First-principles data

W2RuZr3Si3 [Amm2]
functional: PBE
mean distance from W to its 12 nearest neighbours: 2.883 Å